| Formula | Symmetry | System | expt. | Functional | Remark | Result |
|---|---|---|---|---|---|---|
| Na2H2SSe | Pm | - | - | DFT-PBEsol | - | calculated minimum direct band gap 2.693 eV |
| CdSiBr6 | R-3 | - | - | DFT-r2SCAN | - | calculated minimum direct band gap 1.627 eV |
| Pb3S2Se | P4/mmm | - | - | DFT-HSE06 | - | calculated minimum direct band gap 0.752 eV; direction-averaged hole mass mh (harmonic mean) 0.136 m_0 |
| BaPbSe2 | P4/mmm | - | - | HSEsol | - | calculated minimum direct band gap 1.500 eV |
| Ca2PbBr6 | C2/m | - | - | vdW-DF2 | - | calculated minimum direct band gap 3.318 eV |
| 1T-PtS2 | P-3m1 | -1.5% biaxial strain in the (10-10) plane | - | DFT-r2SCAN | - | calculated minimum direct band gap 1.093 eV |
| ordered In0.4Ga0.6Sb | R3m | - | In0.4Ga0.6Sb (alloy, F-43m): band gap 0.4 eV (polycrystal, 300 K, electrical and optical) | DFT-HSE06 | doubtful | calculated minimum direct band gap 0.201 eV |
| K2GeClBr3 | Immm | keeping the Rb2GeClBr3 lattice | - | DFT-PBEsol | - | calculated minimum direct band gap 1.098 eV |
| Mg5ZnS2Te4 | P3m1 | - | - | DFT-HSE06 | - | calculated minimum direct band gap 2.505 eV |
| CaO2 | Cmcm | - | - | AM05 | - | calculated minimum direct band gap 2.933 eV |
| monoclinic gallium telluride | C2/m | - | band gap 1.8 eV (layered, 0 K) | HSE06+D3(BJ) | - | calculated minimum direct band gap 1.702 eV |
| Cd2Sn3O8 | C2/m | pressure: 6 GPa | - | r²SCAN0 | - | calculated minimum direct band gap 4.432 eV |
| Hg3ZnSTe3 | R3m | - | - | mBJ | - | calculated minimum direct band gap 0.622 eV |
| GaAl3P3Sb | Cm | - | - | DFT-r2SCAN | - | calculated minimum direct band gap 0.663 eV |
| Cd4SSe3 | Pmn21 | at 3 GPa | - | OFR2 | - | calculated minimum direct band gap 0.970 eV |
| ordered Hg0.25Zn0.75Te | R3m | - | - | DD-RSH-CAM | - | calculated minimum direct band gap 1.449 eV |